Computed values

We ran PBEsol (partly with r²SCAN force constants) + T-matrix and Boltzmann transport on interstitial Mg in wurtzite AlN (P63mc) (neutral, 1e20 defects/cm³) (remark: the same calculation in r2SCAN missed its lab check) and found that its average inverse relaxation time for phonon-defect scattering at 2 THz is 2.1 ns⁻¹, its average inverse relaxation time for phonon-defect scattering at 3 THz is 16 ns⁻¹, its average inverse relaxation time for phonon-defect scattering at 4 THz is 200 ns⁻¹, its average inverse relaxation time for phonon-defect scattering at 6 THz is 240 ns⁻¹, its average inverse relaxation time for phonon-defect scattering at 8 THz is 240 ns⁻¹ and its average inverse relaxation time for phonon-defect scattering at 12 THz is 270 ns⁻¹.
When a vanadium substitutional on Zr in m-ZrO2 (charge -2, spin 3/2, about C1 symmetry, nucleus: Zr with 7 O at 2.03 to 2.28 Å, 3.14 Å from the atom with the most spin) is calculated with r²SCAN on HSE06 geometries (remark: not checked against measurements), the CQ(⁹¹Zr) is -23.9 MHz.
We ran ωB97X-D3(BJ) on gaseous SbMe2(NEtMe) (name: (ethylmethylamido)dimethylantimony) and found that its Hirshfeld charge q(Sb) is 0.33 e, its least positive Hirshfeld charge on one methyl ligand is -0.10 e, its most positive net charge on a single CH3 ligand from Hirshfeld population analysis is -0.09 e and its Hirshfeld charge on the NEtMe ligand is -0.15 e.
We ran G0W0@ωB97X-D3(BJ)//ωB97X-D3(BJ) on gaseous SiF3(Me-amd) (name: (N,N'-dimethylacetamidinato)trifluorosilane) (remark: not checked against measurements) and found that its binding energy of occupied level 21, counted from the highest, with levels of like energy grouped is 22.0 eV, its binding energy of occupied level 22, counted from the highest, with levels of like energy grouped is 24.1 eV, its binding energy of occupied level 23, counted from the highest, with levels of like energy grouped is 24.9 eV, its binding energy of occupied level 24, counted from the highest, with levels of like energy grouped is 27.6 eV, its binding energy of occupied level 25, counted from the highest, with levels of like energy grouped is 30.7 eV and its binding energy of occupied level 26, counted from the highest, with levels of like energy grouped is 36.0 eV.